DFT results

monoclinic Be2 Hg1 S6 Zn3 (100) surface (C2, monoclinic), 5.6-Å-thick slab
functional: hybrid DFT (HSE06)
surface energy: 0.52 J/m²

tetragonal Ca1 Ni1 Rh1 Si2 (100) surface (I-4m2, tetragonal), 4.0-Å-thick slab
functional: hybrid DFT (HSE06)
remark: doubtful: it includes the strain energy of another functional's geometry
surface energy: 1.49 J/m²

NbVRu2 (P4/mmm), (110) surface, 6.2 Å film
functional: DFT (LDA)
remark: doubtful: it includes the strain energy of another functional's geometry
surface energy: 3.16 J/m²

trigonal Mo1 Ta5 (10-10) surface (P-3m1, trigonal), 12.0-Å-thick slab
functional: DFT-PBEsol
surface energy: 3.13 J/m²

orthorhombic In1 O4 W1 (010) surface (Cmmm, orthorhombic), 7.0-Å-thick slab
functional: DFT (r2SCAN)
surface energy: 0.78 J/m²

MgAg2GeO4 (I-4), (100) surface, 12.5 Å film
functional: HSE12s
remark: doubtful: it includes the strain energy of another functional's geometry
surface energy: 1.05 J/m²

cubic Mo1 V1 (110) surface (Pm-3m, cubic), 8.6-Å-thick slab
functional: hybrid DFT (HSE06)
remark: doubtful: it includes the strain energy of another functional's geometry
surface energy: 3.00 J/m²

orthorhombic Ge1 Ir1 (110) surface (Pnma, orthorhombic), 7.5-Å-thick slab
functional: DFT (r2SCAN)
surface energy: 1.89 J/m²

trigonal Ni1 Rh2 Zn3 (10-10) surface (P-3m1, trigonal), 3.6-Å-thick slab
functional: DFT (r2SCAN)
surface energy: 2.05 J/m²

orthorhombic Ba1 Hg2 (110) surface (Imma, orthorhombic), 4.3-Å-thick slab
functional: DFT-PBEsol
surface energy: 0.57 J/m²

tetragonal Fe4 Mn1 Ni4 Pt1 (110) surface (P4mm, tetragonal), 7.2-Å-thick slab
functional: DFT (r2SCAN)
surface energy: 2.22 J/m²

trigonal Cd1 Cl6 In1 Rb1 (11-20) surface (P312, trigonal), 13.3-Å-thick slab
functional: hybrid DFT (HSE06)
surface energy: 0.14 J/m²